formula; symmetry; case; theory; remark; surface energy [J/m²]
HfWSi2C4; P3m1, No. 156; (11-20)-oriented surface, 8.0 Å slab; r2SCAN+SOC; doubtful: it includes the strain energy of another functional's geometry; 1.64
BaMg2Ga6; Immm, No. 71; (100)-oriented surface, 8.6 Å slab; HSE06; doubtful: it includes the strain energy of another functional's geometry; 0.77
Y3Pt2Ni; P4/mmm, No. 123; (101)-oriented surface, 13.0 Å slab; r2SCAN+rVV10; -; 1.69
Cd3SeTe2; Cc, No. 9; (010)-oriented surface, 6.7 Å slab; HSE06; -; 0.28
RhCo4; R-3m, No. 166; (10-11)-oriented surface, 8.8 Å slab; MACE-MPA-0 (machine-learned potential); -; 2.30
strontium orthosilicate; Fddd, No. 70; (010)-oriented surface, 7.6 Å slab; HSE06; -; 1.15
PtCu2Al; I-4m2, No. 119; (100)-oriented surface, 5.6 Å slab; PBEsol; -; 1.89
Cu4ZrS4; I-42m, No. 121; (001)-oriented surface, 16.0 Å slab; HSE06; -; 0.19
TiGaAl; I41/amd; (001) surface, 18.0 Å film; PBEsol; -; 1.78
NpOSe; P4/nmm, No. 129; (100)-oriented surface, 3.8 Å slab; PBEsol+SOC; -; 0.60
Ir2Ni3; R-3m, No. 166; (10-11)-oriented surface, 9.1 Å slab; LDA; doubtful: it includes the strain energy of another functional's geometry; 3.37
Pb2SeTe; Pmmn, No. 59; (100)-oriented surface, 8.8 Å slab; PET-OMat-S (machine-learned potential); -; 0.21
bismuth manganite; Pnma, No. 62; (001)-oriented surface, 8.1 Å slab; r2SCAN+rVV10; doubtful: it includes the strain energy of another functional's geometry; 0.96
MgCd3SSe3; Cm; (010) surface, 6.4 Å film; HSE06; -; 0.36
Sc5Sb4S; I4/mmm, No. 139; (100)-oriented surface, 8.1 Å slab; HSEsol; doubtful: it includes the strain energy of another functional's geometry; 1.14
cerium sulfide iodide; Pbca, No. 61; (001)-oriented surface, 11.1 Å slab; PBEsol; -; 0.65